Compound & Symmetry & Case & Method & Remark & Result \\
\hline
monoclinic HfO2 & P2_1/c, monoclinic & S on the O site (S_O), O site surrounded by 3 Hf atoms averaging 2.08 Å away, m_tot(q = +5) = 1 μB, m_tot(q = +4) = 0 μB & DFT-r2SCAN & it has rearranged away from the named sites; one charge is never the lowest (negative U); the same atoms are lower as another defect; an unsure charge correction; one charge would lose its carrier to a band & generalized coordinate change ΔQ, charge states +5/+4 4.16 amu^½ Å; peak atomic displacement for the +5/+4 charge-state pair 0.29 Å \\
α-quartz SiO2 & P3221 & interstitial Si, net spin 0 μB at charge +2 and 1 μB at charge +1, in a metastable form at charge +1 & DD-r2SCAN & - & generalized coordinate change ΔQ, charge states +2/+1 9.01 amu^½ Å; peak atomic displacement for the +2/+1 charge-state pair 0.89 Å \\
β-Si3N4 & P63/m & Si on N's site next to a vacancy of N, on the N site with 3 Si neighbours at a mean 1.74 Å and the N site with 3 Si neighbours at a mean 1.74 Å, net spin 1 μB at charge -1 and 0 μB at charge -2 & HISS & one charge is never the lowest (negative U) & generalized coordinate change ΔQ, charge states -1/-2 1.88 amu^½ Å; peak atomic displacement for the -1/-2 charge-state pair 0.19 Å \\
β-Ga2O3 & C2/m, monoclinic & Li on the Ga site (Li_Ga), Ga site with O coordination number 4 and average bond distance 1.84 Å, supercell moment 3 μB for charge +1, 2 μB for charge 0, metastable atomic arrangement for charge 0 & DFT-r2SCAN & the spin is unsure & generalized coordinate change ΔQ, charge states +1/0 1.95 amu^½ Å; peak atomic displacement for the +1/0 charge-state pair 0.13 Å \\
V_O near the m-ZrO2(001)/a-SiO2 interface & - & at a depth of 0.6 Å in amorphous SiO2 from interface 1, with 1 Si and 1 Zr nearest neighbors & DFT-HSE06 & one site in one model; this method missed its lab check; includes rebonding & offset ΔQ of the potential energy minima in the configuration coordinate diagram, +2/0 13.0 amu^½ Å \\
wurtzite GaN & - & complex formed by As on the N site and an interstitial H atom (As_N–H_i), μ_tot(q = 0) = 1 μB, μ_tot(q = -1) = 0 μB, q = 0 in a metastable atomic configuration & DFT-HSE06 & one charge is never the lowest (negative U) & generalized coordinate change ΔQ, charge states 0/-1 1.81 amu^½ Å; peak atomic displacement for the 0/-1 charge-state pair 0.19 Å \\
Hf interstitial near the m-HfO2(001)/a-SiO2 interface & - & 1.1 Å from interface 2 in a-SiO2, bonded to 5 O for q = +4 and to 6 O for q = -2 & DFT-HSE06 & one site in one model; includes a wider rearrangement of the stack; the defect moves or rebonds away from this site; this method missed its lab check; includes rebonding & offset ΔQ of the potential energy minima in the configuration coordinate diagram, 0/-2 12.5 amu^½ Å \\
alpha-Al2O3 & R-3c, rhombohedral & Hf on the Al site (Hf_Al), M_tot = 0 μ_B at q = +1, M_tot = 1 μ_B at q = 0 & HISS & - & generalized coordinate change ΔQ, charge states +1/0 1.09 amu^½ Å; peak atomic displacement for the +1/0 charge-state pair 0.08 Å \\
w-AlN & - & C on the N site (C_N), M_tot = 2 μ_B at q = +1, M_tot = 1 μ_B at q = 0 & HISS & - & generalized coordinate change ΔQ, charge states +1/0 1.38 amu^½ Å; peak atomic displacement for the +1/0 charge-state pair 0.16 Å \\
monoclinic ZrO2 & P21/c & Os on Zr's site, net spin 2 μB at charge 0 and 1 μB at charge -1 & HISS & - & generalized coordinate change ΔQ, charge states 0/-1 1.47 amu^½ Å; peak atomic displacement for the 0/-1 charge-state pair 0.15 Å \\
MgO & Fm-3m & P on O's site, net spin 0 μB at charge +5 and 1 μB at charge +4 & DD-r2SCAN & it has rearranged away from the named sites; one charge is never the lowest (negative U); an unsure charge correction & generalized coordinate change ΔQ, charge states +5/+4 6.66 amu^½ Å; peak atomic displacement for the +5/+4 charge-state pair 0.71 Å \\
C & Fd-3m, cubic & substitutional Ni (Ni_C), M_tot = 3 μ_B at q = -1, M_tot = 2 μ_B at q = -2 & HISS & - & generalized coordinate change ΔQ, charge states -1/-2 0.90 amu^½ Å; peak atomic displacement for the -1/-2 charge-state pair 0.10 Å \\
zincite (ZnO) & - & complex formed by an O monovacancy and an interstitial H atom (V_O–H_i), μ_tot(q = +2) = 1 μB, μ_tot(q = +1) = 0 μB, q = +1 in a metastable atomic configuration & DFT-r2SCAN & one charge is never the lowest (negative U); the pair isn't bound at some charges; one charge would lose its carrier to a band & generalized coordinate change ΔQ, charge states +2/+1 5.94 amu^½ Å; peak atomic displacement for the +2/+1 charge-state pair 0.39 Å \\
zinc-blende SiGe & - & Mn on the Si site (Mn_Si), atomically ordered alloy, net magnetization 3 μB/cell (q = 0), 4 μB/cell (q = -1) & HISS & may be a broken-symmetry spin state & generalized coordinate change ΔQ, charge states 0/-1 2.71 amu^½ Å; peak atomic displacement for the 0/-1 charge-state pair 0.14 Å \\
InGaZnO4 & P2/m, monoclinic & complex formed by an interstitial F atom and an interstitial H atom (F_i–H_i), cation-ordered cell, M = 2 μB at charge +2, M = 1 μB at charge +1 & HISS & the same atoms are lower as another defect & generalized coordinate change ΔQ, charge states +2/+1 3.14 amu^½ Å; peak atomic displacement for the +2/+1 charge-state pair 0.19 Å \\
diamond cubic Si & - & complex formed by substitutional Pt and substitutional Sn (Pt_Si–Sn_Si), M_tot = 1 μ_B at q = +1, M_tot = 0 μ_B at q = 0 & DD-r2SCAN & the spin is unsure & generalized coordinate change ΔQ, charge states +1/0 2.33 amu^½ Å; peak atomic displacement for the +1/0 charge-state pair 0.11 Å \\